{"compound": "single interstitial Re atom in a-Ru70Ta30", "system": "relaxed from the largest voids, mean over sites", "method": "RPBE on r2SCAN geometries", "remark": "not checked against measurements; a learned potential made the glass", "solution energy relative to bulk Re [eV]": 0.25, "solution energy at the transition state of the lowest-barrier hop (bulk Re reference) [eV]": 1.78}
{"compound": "sapphire (aluminum oxide)", "system": "pair made of substitutional Zn on the Al site and substitutional Y on the Al site (ZnAl–YAl), in its lowest form at each charge", "method": "hybrid DFT (HSE06)", "remark": "not checked against measurements", "relaxation volume for q = +1, E_F at the VBM [Å^3]": 19.4, "relaxation volume in charge state +1 with the Fermi level at the conduction band minimum [Å^3]": 27.6}
{"compound": "amorphous oxide of Ga and Zn in the atomic ratio 1:1", "system": "Ga atom (bonded to 5 O; 3.38 Å from the defect) at an O vacancy holding two H (charge 0; as two H on metals; the missing O was bonded to 2 Ga and 1 Zn; nearest metals Ga at 1.7 Å, Ga at 2.0 Å, Zn at 2.4 Å, Zn at 3.0 Å and Zn at 3.3 Å)", "method": "HSE06 on r2SCAN geometries", "remark": "such values missed their lab check; a learned potential made the glass", "⁷¹Ga NMR quadrupolar coupling parameter C_Q [MHz]": -19.9}
{"compound": "bixbyite indium(III) oxide", "space_group": "Ia-3, #206", "system": "substitutional Fe on the In site (FeIn), S6-symmetric In site, charge +1, 4 unpaired electrons", "method": "PBEsol (partly with r2SCAN force constants) + T-matrix", "remark": "not checked against measurements; the defect's scattering is probably a little low; a charged defect's resonance can depend on the cell's size; leaves out scattering by the defect's spin or reorientation; the change in the bonds probably reaches beyond the atoms calculated", "lowest phonon scattering resonance frequency (sharp or broad) from phase-shift analysis [THz]": 3.6}
{"compound": "H_i in amorphous SnO2", "system": "charge -1, with H bonded to Sn at 1.69 Å, and 2.20 Å from the nearest O", "method": "DFT (r2SCAN)", "remark": "a learned potential made the glass; this method's wavenumbers just missed their lab check", "frequency of the highest harmonic H mode [cm^-1]": 1968, "net atomic charge of H from Bader analysis [e]": -0.25}
{"compound": "aqueous-phase Si–Si bond scission in the SiH2(OH)-SiH3 cluster model of Si through acid hydrolysis by H3O⁺", "system": "3 further explicit waters, etchant at 1 mol/L, direct path with no adduct", "method": "DLPNO-CCSD(T)/CBS//B3LYP-D4 plus ωB97M-V/SMD solvation", "remark": "this method missed its lab check; probably too high, as the hydronium must stay beside the bond", "Gibbs energy of activation at 25 °C taken as the largest increase from the reactants or any preceding minimum [kJ/mol]": 163.3, "common logarithm of the transition-state theory (TST) rate per bond per second in 1 molar etchant at 25 °C": -15.8}
{"compound": "A-type lanthana", "system": "substitutional C on the La site (CLa), net spin 1 μB at charge -2 and 2 μB at charge -3, in a metastable form at charge -3", "method": "hybrid DFT (HSE06)", "remark": "it has rearranged away from the named sites; one charge is never the lowest (negative U); the same atoms are lower as another defect; from an extrapolated curve; such barriers missed their lab check, and real ones can be far lower", "non-radiative electron-capture barrier by Marcus theory, starting from charge state -2 [eV]": 0.10}
{"compound": "wurtzite aluminum nitride", "space_group": "P6_3mc, #186", "system": "pair made of substitutional Si on the Al site and substitutional O on the N site (SiAl–ON), charge +1, spin 1/2, about Cs symmetry, nucleus: N with 1 Si at 1.78 Å and 3 Al at 1.92 to 1.95 Å, 1.78 Å from the atom with the most spin, mean of 2 alike", "method": "DD-PBE0 on HSE06 geometries", "remark": "this charge is never the stable one", "¹⁴N Fermi contact hyperfine constant [MHz]": 22.7, "dipolar hyperfine coupling T of ¹⁴N (A∥ = A_iso + 2T) [MHz]": 2.86, "e²Qq/h (¹⁴N) [MHz]": 1.03, "integrated spin magnetization in the atom's Voronoi volume [electrons]": 0.060}